Calculated properties

With band alignment in G0W0 (on r2SCAN's bands), we obtain for the (01-18) facet of rhombohedral lanthanum borate in #167 (remark: a learned potential puts a cut that couldn't be used 0.29 J/m² lower) an ionisation energy by G0W0 at the most stable face of 6.63 eV and an electron affinity by G0W0 at the most stable face of -0.53 eV.
Calculations on the (001) facet of tetragonal strontium peroxide in #139 with band alignment in G0W0 (on r2SCAN's bands) yield an ionisation energy by G0W0 at the most stable face of 6.77 eV and an electron affinity by G0W0 at the most stable face of 0.86 eV.
Calculations on the (0001) facet of trigonal Cd2SCl2 in #164 with band alignment in G0W0 (on r2SCAN's bands) yield an ionisation energy by G0W0 at the most stable face of 8.02 eV and an electron affinity by G0W0 of 4.52 eV.
Calculations on the (001) surface of LiBa2Th2ONF8 in I-4m2 with band alignment in G0W0 (on r2SCAN's bands) yield an ionisation energy by G0W0 at the most stable face of 6.97 eV and an electron affinity by G0W0 of 0.88 eV.
With band alignment in G0W0 (on r2SCAN's bands), we obtain for the (0001) surface of GaSnS3Cl in R-3 an ionisation energy by G0W0 at the most stable face of 8.95 eV and an electron affinity by G0W0 of 5.92 eV.
With band alignment in G0W0 (on r2SCAN's bands), we obtain for the (0001) facet of rhombohedral InSbO3 in #148 an ionisation energy by G0W0 at the most stable face of 6.85 eV and an electron affinity by G0W0 of 2.21 eV.
Calculations on the (001) facet of CaFe2O4-type BaLa2O4 with G0W0@r2SCAN, with the vacuum from r2SCAN yield an ionisation energy by G0W0 at the most stable face of 5.84 eV and an electron affinity by G0W0 of 0.82 eV.
Calculations on the (001) facet of orthorhombic strontium metaborate in #60 with band alignment in G0W0 (on r2SCAN's bands) yield an ionisation energy by G0W0 at the most stable face of 8.38 eV and an electron affinity by G0W0 at the most stable face of 0.05 eV.